DFT results

| Crystal | Symmetry | System | Method | Remark | Result |
|---|---|---|---|---|---|
| Al<sub>2</sub>Cu<sub>3</sub>Au (001) surface | I4<sub>1</sub>/amd | 5.7 Å thick | PBEsol | doubtful | density of states within about 0.2 eV of the Fermi level 0.289 states/eV per atom |
| ZnCu<sub>2</sub>Au (100) surface | I4/mmm | 3.8 Å thick | r2SCAN+SOC | doubtful: the k-mesh, or the interpolation on it, may be too coarse | density of states within about 0.2 eV of the Fermi level 0.427 states/eV per atom |
| Cu<sub>4</sub>Ni | I4/mmm | - | HSE06 | - | density of states within about 0.2 eV of the Fermi level 0.314 states/eV per atom |
| V<sub>2</sub>TiC<sub>2</sub> | R-3m | - | HSE03 | - | density of states within about 0.2 eV of the Fermi level 0.263 states/eV per atom |
| Al<sub>2</sub>Ti (10-10) surface | P6<sub>3</sub>/mmc | 8.8 Å thick | r2SCAN | - | density of states within about 0.2 eV of the Fermi level 0.624 states/eV per atom |
| MoTa<sub>6</sub> (001) surface | I4/mmm | 11.5 Å thick | PBEsol | - | density of states within about 0.2 eV of the Fermi level 0.998 states/eV per atom |
| Au<sub>4</sub>TiMg (010) surface | Cmmm | 17.2 Å thick | r2SCAN | - | density of states within about 0.2 eV of the Fermi level 0.539 states/eV per atom |
| Fe<sub>2</sub>SrNAs (100) surface | Cmcm | 3.9 Å thick | PBEsol | - | density of states within about 0.2 eV of the Fermi level 0.946 states/eV per atom |
| AlAg<sub>2</sub>BaSe<sub>4</sub> (100) surface | I222 | 10.4 Å thick | mTASK | doubtful: a label or description may not fit the structure that was computed | density of states within about 0.2 eV of the Fermi level 0.366 states/eV per atom |
| AuAsTe | C2/m | - | SCAN+rVV10 | - | density of states within about 0.2 eV of the Fermi level 0.256 states/eV per atom |
| Ta<sub>2</sub>Hf<sub>2</sub>CN<sub>3</sub> | P-3m1 | - | PBEsol | - | density of states within about 0.2 eV of the Fermi level 0.317 states/eV per atom; shear modulus (Hill average) 170.2 GPa; Young's modulus (Hill average) 432.4 GPa; elastic constant C11 584.1 GPa; elastic constant C12 179.1 GPa; elastic constant C13 171.5 GPa |
| BiSn<sub>2</sub>Ga<sub>2</sub> (101) surface | I4/mmm | 11.2 Å thick | PBEsol | - | density of states within about 0.2 eV of the Fermi level 0.520 states/eV per atom |
| Sc<sub>3</sub>As<sub>2</sub>S (010) surface | Immm | 10.7 Å thick | MS-PBEl | doubtful | density of states within about 0.2 eV of the Fermi level 0.245 states/eV per atom |
| Cu<sub>4</sub>Pt<sub>5</sub>Mo (101) surface | P4/mmm | 8.2 Å thick | HSE06 | - | density of states within about 0.2 eV of the Fermi level 0.440 states/eV per atom |
| monoclinic FeCoTe4 | P2/m, #10 | atomically thin sheet, 1L | r2SCAN | - | density of states within about 0.2 eV of the Fermi level 0.444 states/eV per atom; largest spin moment on one atom 2.367 μB |
| Pt2B | P63/mmc | (10-11) surface, 7.3 Å film | HSE06 | doubtful | density of states within about 0.2 eV of the Fermi level 0.268 states/eV per atom |
| Al<sub>9</sub>TaTi<sub>2</sub> (100) surface | C2/m | 20.5 Å thick | r2SCAN | - | density of states within about 0.2 eV of the Fermi level 0.436 states/eV per atom |
| Ga<sub>2</sub>Au<sub>2</sub>Sb | P6<sub>3</sub>/mmc | - | PBEsol | - | density of states within about 0.2 eV of the Fermi level 0.323 states/eV per atom |
| AuSn | - | thin (110)-oriented layer, roughly 15 Å in thickness, outermost Sn sites occupied by Al | HLE17 | - | density of states within about 0.2 eV of the Fermi level 0.445 states/eV per atom |
| Zn<sub>2</sub>AgPd<sub>8</sub> (100) surface | C2/m | 19.6 Å thick | PBEsol | - | density of states within about 0.2 eV of the Fermi level 0.851 states/eV per atom |
| La<sub>2</sub>Sb (101) surface | P4/nmm | 16.4 Å thick | PBEsol | - | density of states within about 0.2 eV of the Fermi level 1.351 states/eV per atom |
| Al<sub>2</sub>CoIr (110) surface | P4/mmm | 6.2 Å thick | HSE06 | - | density of states within about 0.2 eV of the Fermi level 0.273 states/eV per atom; spin polarisation near the Fermi level 13.13 %; largest spin moment on one atom 1.750 μB |
| Ni2Ga2Al | - | (11-20) film, about 8 Å thick (on the ordered crystal's own axes) | LDA | - | density of states within about 0.2 eV of the Fermi level 0.427 states/eV per atom |
| Ga<sub>4</sub>CuPt<sub>2</sub>Ba (10-10) surface | R-3m | 3.7 Å thick | HSE06 | - | density of states within about 0.2 eV of the Fermi level 0.468 states/eV per atom |